{"compound": "a free-standing (011) film of 8 cation layers cut from polar orthorhombic (Pca21) HfO2", "system": "polar axis c, with 1 × (O replaced by 2 Cl) on each face per 37 Å² cell", "method": "r2SCAN+rVV10", "remark": "not checked against measurements; includes the effect of the field from its faces' net charge; it may have no barrier to the lower form; rough, as the bare film leaves this phase; only metastable", "energy change from the bare film (per O replaced by 2 Cl, taking up HCl and giving off H2O, negative if favorable) [eV]": -1.716}
{"compound": "isolated slab with 8 metal-atom layers built from bulk ferroelectric Pca21 Hf0.5Zr0.5O2 in the (011) orientation", "system": "polar axis c, Hf and Zr in alternate planes, with 3 H2O taken up on each face and 1 × (H⁺ taken off on the positive face and H⁺ added on the negative face) per 37 Å² cell", "method": "one-shot HSE06 on r2SCAN+rVV10 orbitals and geometries", "remark": "not checked against measurements; rough, as the bare film leaves this phase", "energy change from the bare film (per cell, taking up H2O, negative if favorable) [eV]": -5.965}
{"compound": "free-standing (001) slab of nonpolar orthorhombic (Pbcn) ZrO2 with 6 cation layers", "system": "indexed on a 5.0 × 5.6 × 5.2 Å cell, with 2 H2O taken up on each face per 28 Å² cell", "method": "r2SCAN+rVV10", "remark": "this method missed its lab check; the Pbcn crystal isn't quite a minimum; it may have no barrier to the lower form; rough, as the bare film leaves this phase; only metastable", "energy change from the bare film (per H2O taken up, negative if favorable) [eV]": -1.704}
{"compound": "a free-standing (0001) film of 2 cation layers cut from wurtzite (P63mc) ZnO", "system": "2×2 cell, with 1 × (O²⁻ added on the positive face and O²⁻ taken off on the negative face) per 36 Å² cell, faces named by its polarization as cut", "method": "HSE06 on r2SCAN+rVV10 geometries", "remark": "not checked against measurements; the film left that phase as it relaxed, and what it became depends on the search; the phase may yet survive in DFT; rough, as the bare film leaves this phase", "energy change from the bare film (per pair of charges put on the faces, negative if favorable) [eV]": -0.060}
{"compound": "a free-standing (0001) film of 2 cation layers cut from wurtzite (P63mc) AlN", "system": "2×2 cell, with 1 × (N³⁻ added on the positive face and N³⁻ taken off on the negative face) per 33 Å² cell, faces named by its polarization as cut", "method": "r2SCAN on r2SCAN+rVV10 geometries", "remark": "not checked against measurements; unsure, as the film's gap is nearly or fully closed in r2SCAN+rVV10; the film left that phase as it relaxed, and what it became depends on the search; the phase may yet survive in DFT; rough, as the bare film leaves this phase", "energy change from the bare film (per pair of charges put on the faces, negative if favorable) [eV]": 7.586}